Computed values

rigid-ion Morse (force field) predicts that cuprite cuprous oxide (-1.5% uniaxial deformation along [001]) has a lowest optical phonon frequency at Γ (imaginary shown as negative) of -38.33 1/cm. PET-OMat-S (machine-learned potential) predicts that Ti2CoAl in P4/mmm has a lowest optical phonon frequency at Γ (imaginary shown as negative) of 139.3 1/cm. PBE+D3 gives InGaS2 in R3m a lowest optical phonon frequency at Γ (imaginary shown as negative) of 59.07 1/cm. SevenNet-0 (machine-learned potential) predicts that Ti2TaVSi4 in Pmm2 (remark: doubtful: it relaxed to a cell whose proportions differ from the given one's by over 8%) has a lowest optical phonon frequency at Γ (imaginary shown as negative) of 97.87 1/cm. GGA-PBEsol predicts that SrBiO2I in Cmcm (-0.5% uniaxial deformation along [100]) has a lowest optical phonon frequency at Γ (imaginary shown as negative) of 56.16 1/cm. PET-OMat-S (machine-learned potential) gives SbAlPAs in Pmn21 a lowest optical phonon frequency at Γ (imaginary shown as negative) of 47.82 1/cm. r²SCAN gives HfO2 (hafnium oxide) in P42/nmc (remark: doubtful: two programs disagree under PBEsol) a lowest optical phonon frequency at Γ (imaginary shown as negative) of 59.74 1/cm. GGA-PBEsol predicts that ScInGaN3 in Imm2 (+2.4% biaxial strain in the (001) plane, other dimensions held) has a lowest optical phonon frequency at Γ (imaginary shown as negative) of 118.4 1/cm. GGA-PBE predicts that Al2PAs in P-4m2 (under +1.5% shear between [001] and [110]) has a lowest optical phonon frequency at Γ (imaginary shown as negative) of 87.38 1/cm and an average ε_∞ of 8.835. MACE-MPA-0 (machine-learned potential) predicts that Sr3HfTiO7 in I4mm has a lowest optical phonon frequency at Γ (imaginary shown as negative) of -168.9 1/cm. SevenNet-0 (machine-learned potential) predicts that LaLuCu2O4 in C2/m has a lowest optical phonon frequency at Γ (imaginary shown as negative) of 66.78 1/cm. GGA-PBE gives Sr2NBr in R-3m (on the lattice of Sr2NCl) a lowest optical phonon frequency at Γ (imaginary shown as negative) of 91.48 1/cm, an average ε_∞ of 5.097 and a long-wavelength refractive index n_∞ averaged over polarisation directions of 2.258.